PBEsol ΔSCF on r2SCAN+rVV10 geometries gives a surface Hf atom (bonded to 4 O, and to N of the adsorbate; 0.7 Å below the adsorbate-free surface's top heavy atom) beside intact adsorbed SiMe2(NMe2)2 on bare monoclinic HfO2(001) (coverage 0.95 per nm²) (remark: its lab check passed, but had no case like this; the surface is metastable, as it has a lower form; a bond of the surface opens; less sure for a transition metal in a compound) a core-level Hf 4f7/2 binding-energy shift (relative to the substrate's own line) of 0.15 eV.